Simulation summary

When monoclinic Tl2WO4 (space group C2) is calculated with r2SCAN (remark: without LO-TO splitting), the highest-frequency Γ mode without LO–TO splitting is 931 cm^-1. When orthorhombic PbCd4Al12S21 (space group Fmm2) is calculated with r2SCAN, the net magnetization is 0.00 μ_B/atom. When PdPt3Sc4O14 (space group C2/m) is calculated with r2SCAN, the calculated min. direct gap is 1.38 eV. When orthorhombic Sr2IrO3 (space group Immm) is calculated with r2SCAN, the ΔEf is -2.21 eV per atom. We ran r2SCAN on orthorhombic NaCaVO4 (space group Cmcm) and found that its EST (hole) is 0.70 eV and its depth of the hole polaron level is 1.78 eV. We ran r2SCAN+rVV10 on a (0001)-oriented surface of trigonal Sn2SbSe6 (space group P-31m) and found that its surface energy per unit area is 0.15 J/m^2. When trigonal B3S4I (space group P3121) is calculated with r2SCAN, the crystallographic density Dx is 1.83 g/cm³, the signed distance to the hull of all other phases (positive above) is 12 meV per atom and the E_coh is 4.39 eV per atom. We ran r2SCAN+rVV10 on trigonal Hf3TeSe5 (space group P31m) and found that its net magnetization is 0.00 μ_B/atom. When a (0 0 1)-oriented surface of monoclinic TiAgAl (space group P2/m) (slab: large) is calculated with RPBE, the E_ads(O) from RPBE is 1.94 eV. When Mg3Sb2 (space group P31m) is calculated with PBEsol, the ΔEf is -0.25 eV per atom. Measurements on Mg3Sb2 (P-3m1) find a formation enthalpy of -68.1 kcal/mol. When PrWN3 (space group R3c) is calculated with r2SCAN (remark: 4f moments left out), the net magnetization is 0.00 μ_B/atom. When KRhP2O7 (space group P21/c) is calculated with HSE06, the calculated bandgap energy is 3.74 eV. When hexagonal CoSn (space group P6/mmm) is calculated with r2SCAN, the bulk modulus is 111 GPa. When monoclinic Cu3Fe2IrO6 (space group C2/m) is calculated with r2SCAN, the crystallographic density Dx is 7.13 g/cm³, the signed distance to the hull of all other phases (positive above) is 76 meV per atom and the E_coh is 4.78 eV per atom. When orthorhombic CuV2O6 (space group Cmce) is calculated with r2SCAN+rVV10, the ΔEf is -2.06 eV per atom. When rhombohedral RbZn7Pd7TaF48 (space group R3) is calculated with r2SCAN0, the calculated bandgap energy is 4.78 eV.